{"formula": "OH-terminated amorphous TiO2 (4.1 OH nm⁻²)", "case": "reaction MoCl5 → MoCl4* + Cl* at a full inhibitor layer of 3-hexyne (bound by hexyne + H* → C6H11*; 2.7 per nm²), A = 1.46 nm² per cell", "xc": "HSE06-D3(BJ)//r²SCAN+rVV10", "remark": "not checked against measurements; one patch of a glass that a learned potential made", "adsorbed-product state energy with respect to the isolated reactants [eV]": -0.93}
{"formula": "gaseous Ta(NMe2)3⁻", "case": "doublet, anion of: tris(dimethylamido)tantalum", "xc": "r²SCAN-D4//ωB97X-D3(BJ)", "remark": "the ion is at best metastable", "Eel(quartet) − Eel(doublet) [eV]": 0.31}